Computed values

compound	space group	system	experimental value	functional	remark	result
PdScHo(210) surface	Pnma	-	-	r²SCAN	-	γ_surf 1.25 J/m2
CuAu3Ga2Al2Te8	P-4	temperature: 900, bands: hse06	-	Boltzmann transport at a constant relaxation time (r²SCAN's bands fitted to HSE06's, with spin-orbit coupling)	-	intrinsic (undoped) thermoelectric power at 900 K -287 uV/K
WV₂(110) surface	Fd3̄m	-	-	r²SCAN	-	γ_surf 3.32 J/m2
CdSbAs	I2₁2₁2₁	temperature: 300	-	Boltzmann equation in PET-MAD, on a structure that the potential relaxed and DFT didn't	-	direction-averaged lattice thermal conductivity at 300 K from the phonon BTE with a machine-learning interatomic potential 2.43 W/(m K); largest principal value of the lattice thermal conductivity tensor at 300 K (machine learning interatomic potential, phonon BTE) 3.30 W/(m K); phonon thermal conductivity κ_ph in the direction where it is lowest, from the Boltzmann equation with an ML potential at 300 K 1.94 W/(m K); κ_ph anisotropy ratio (max/min, 300 K, MLFF + BTE) 1.70; average isotopically pure lattice thermal conductivity at 300 K (BTE, machine-learning potential) 2.44 W/(m K); phonon ⟨Γ/ω⟩ at 300 K (MLIP, BTE) 2.31 %
V₃Ta₃C	Fd3̄m	-	-	r²SCAN, quasi-harmonic to first order	-	average linear CTE at 300 K (r2SCAN) 4.7 10⁻⁶/K; mean linear CTE (300–1000 K, r2SCAN) 5.2 10⁻⁶/K; average Grüneisen parameter at 300 K (r2SCAN) 1.28; thermal pressure coefficient αK_T at 300 K calculated with r²SCAN 3.29 MPa/K
WFeBaKO₅F	C2	temperature: 300	-	Boltzmann equation in r²SCAN+U	without scattering by spins	κ_l,avg at T = 300 K from r²SCAN+U 3.10 W/(m K); minimum over directions of the lattice thermal conductivity κ_l at 300 K from Boltzmann transport using r2SCAN with a Hubbard U correction 2.42 W/(m K); ratio of maximum to minimum directional lattice thermal conductivity at 300 K from the Boltzmann transport equation with r2SCAN+U 1.56
Al₂ZnMgSb₂Te₂	Pmn2₁	-	-	G0W0 from r²SCAN, before the exciton	-	calculated QP gap E_g (G₀W₀, no e–h interaction) 2.37 eV
ThRu4B4	I41/acd	-	-	r²SCAN	-	E_form -0.58 eV/atom
CaPdO3	Cmcm	temperature: 300	-	Boltzmann equation in the hybrid HSE06	-	orientation-averaged phonon thermal conductivity at 300 K calculated with the HSE06 hybrid functional 24.7 W/(m K); lowest directional lattice thermal conductivity at 300 K from the Boltzmann transport equation with HSE06 12.16 W/(m K); anisotropy factor κ_lat(max)/κ_lat(min) at T = 300 K from the BTE with the HSE06 hybrid functional 3.38; mean frequency-normalised phonon linewidth at 300 K from HSE06 Boltzmann transport 0.72 %; HSE06 BTE fraction of phonon thermal conductivity arising from intermode tunneling at 300 K 0.94 %
MgBi₂Y₆CaSe₆	Fm3̄m	-	-	r²SCAN+rVV10	-	volume 25.8 Å³ per atom
Li17Mg5Pd7Ge7Te4	R3m	-	-	r²SCAN+rVV10	-	minimum ħω_p over polarizations 0.02 eV; plasma frequency anisotropy ω_p,mid/ω_p,max along the principal axes 1; flat-surface solar absorptance 50 %; luminous transmittance in daylight (10 nm film) 78 %; Q_LSP (−ε′/ε″) at 633 nm 0.20; optical reflectance for 633 nm light 26 %
CaSn4	Cmcm	-	-	r²SCAN	-	calculated band-gap energy 0.00 eV
TiO₂	P321	-	TiO2 (rutile, P42/mnm): electronic permittivity = 7.33 (low temperature)	HSE06	-	optical permittivity ε_opt 5.98; lowest Γ-point optical vibrational wavenumber 72 cm-1; highest phonon frequency at Γ with the non-analytical term correction 869 cm-1
Hf₄O₅N₂	I4cm	-	-	HSE06	-	calculated band-gap energy 4.08 eV
SnBiPS	Pmn21	-	-	r²SCAN+rVV10	-	volume 26.0 Å³ per atom
Hf2Mo3Si	R-3m	-	-	r²SCAN	-	volume 17.2 Å³ per atom
TcFe₂CoO₆	R3	-	-	r²SCAN+U	-	calculated smallest direct gap 1.42 eV; calculated fundamental gap including spin–orbit effects 1.40 eV
MoWI₄	Cmc2₁	temperature: 600, carriers: holes, doping: 19	-	AMSET, without screening, in r²SCAN with spin-orbit coupling	-	p-type carrier mobility at 600 K computed with AMSET 0.0 cm2/V·s; Seebeck coefficient calculated with AMSET at 600 K and a hole concentration of 10¹⁹ cm⁻³ 547 uV/K; (S²σ)_max for hole doping (AMSET, T = 600 K) 0.7 μW/(cm K²)
LaInBiAs	P21/m	(11-2) surface	-	r²SCAN+rVV10	-	γ_surf 0.67 J/m2
InNb₆As	F4₁32	-	-	r²SCAN+rVV10	-	total magnetic moment per atom 0.00 μB/atom
In3O3(BO3)	P63/m	-	-	r²SCAN	-	E_form -1.96 eV/atom
K₅CuO₄	Cccm	-	-	r²SCAN+U	-	total magnetic moment per atom 0.00 μB/atom
Nb₃ScO₆	R3̄	-	-	PBEsol+U, on the structure from r²SCAN, of the electrons alone, at long wavelengths	-	double refraction 0.230; refractive index 2.993
Bi₂SnSb₂(011̄2) surface	R3̄m	-	-	r²SCAN+rVV10	-	γ_surf 0.50 J/m2
Ni₂TeO₃F₂	Pnma	-	-	r²SCAN+U	-	rigidity modulus 53 GPa; Young's modulus (Y) 133 GPa
BiIr3S6	P-31c	(0001) surface	-	r²SCAN	may be polar	γ_surf 0.65 J/m2
Ag₂Mg₂FeAs₃O₁₂	C2/c	temperature: 300	-	r²SCAN+U	-	four-phonon scattering fraction for heat-carrying modes at 300 K from the Boltzmann transport equation with r2SCAN+U 12.2 %; Λ_50 (r2SCAN+U phonon BTE, 300 K) 6.7 nm
CoYN	P4₂/mmc	-	-	r²SCAN	-	E_form -0.98 eV/atom
PN2H	P212121	-	-	r²SCAN+rVV10	-	total magnetic moment per atom 0.00 μB/atom
Sn₂Rb₂O₃	I2₁3	-	-	r²SCAN+rVV10	-	total magnetic moment per atom 0.00 μB/atom
CdBiI₂	P3̄m1	temperature: 600, bands: hse06, carriers: electrons, doping: 19	-	perturbation theory (r²SCAN)	-	electronic contribution to the dielectric constant as entered in AMSET 8.1
SnCd₃Hg₃TlSb₃Se₁₂	R3	-	-	r²SCAN+rVV10	-	ρ 6.14 g/cm³; energy above the convex hull of competing phases 26 meV atom⁻¹; cohesive energy (E_coh) 2.70 eV/atom